{"compound": "SnPbSi2", "space_group": "R3m", "method": "DFT-r2SCAN", "remark": "doubtful: the cell and its end members may not have kept one structure", "ΔH_mix relative to SnSi3 (R3m) and SnPb3 (R3m) [meV atom⁻¹]": 159.2}